Computed values

r²SCAN predicts that the Cr(Mo) defect (site 4 of 5) in Mo5NbTi [#42] (with 10% chromium) has a N(E) within ~0.4 eV of E_F of 0.791 states/eV per atom.
GGA-PBEsol predicts that K substituting for Gd in GdTaO4 [P2/c] (1 in 4) has a lattice parameter a of 5.167 Å, a unit-cell parameter b of 5.570 Å, a cell length c of 5.415 Å, a ⟨d_NN⟩ (dopant site, 8-fold coordination) of 2.595 Å and a ΔV_atom/V_atom of 3.672 %.
HSE predicts that the Eu2CN2Cl2 (100) surface [#12] (d_slab = 4.7 Å) has a maximum local spin moment of 6.810 μB.
DFT-LDA predicts that the Hg2Rb4O (010) surface [#12] (d_slab = 6.3 Å) has a calculated bandgap energy of 0.00 eV.
r2SCAN+rVV10 predicts that RuNi4Ga5 [P4/mmm] has a formation energy of -0.38 eV atom⁻¹.
r²SCAN predicts that MgAg2I4 [I-42m] has a bulk modulus of 14 GPa.
optB88-vdW predicts that the Pt(Ag) defect (11-fold site) in Ag7Au2 [#189] (1 out of 21) (remark: doubtful: it includes the strain energy of another functional's geometry) has a substitution energy E_sub of -0.12 eV.
HSE predicts that the neutral V(Pd) defect (site 3 of 4) in BiCu2Pd9 [#123] (vs. pure elements, 24 atoms/cell) (remark: doubtful: it includes the strain energy of another functional's geometry) has an E_f of 1.26 eV.
GGA-PBEsol gives a neutral Ag vacancy in ScAgZrS4 [Imma] (28-atom cell, from the pure elements) an E_f of 1.06 eV.
HSE predicts that the AuPtCa2 (100) surface [#11] (d_slab = 10.8 Å) has a calculated bandgap energy of 0.00 eV.
r²SCAN predicts that the (10-10) surface of Ba2MgSn6 [P-3m1] (12.0 Å film) has a mean NN distance of 3.106 Å, an extent of the slab's atomic coordinates along the surface normal of 10.07 Å and a minimum interatomic distance of 2.911 Å.
r²SCAN gives the neutral Sr(In) defect in AlIn2MgSr [#119] (calculated in a cell of 25 atoms) a N(E) within ~0.4 eV of E_F of 0.318 states/eV per atom.